Computed values

| Formula | Case | Theory | Smallest bonded Rh–Rh distance [Å] | max. Rh-Rh bond distance [Å] | Rh(surface)-O(adsorbate) bond distance [Å] |
|---|---|---|---|---|---|
| clean Rh(111) | surface Rh atom (bonded to 9 Rh, and to O of the adsorbate; 0.1 Å above the adsorbate-free surface's top heavy atom; one of 2 alike) beside intact adsorbed acetone, coverage 1.01 × 10¹⁴ cm⁻² | r2SCAN+rVV10 | 2.64 | 2.74 | 2.14 |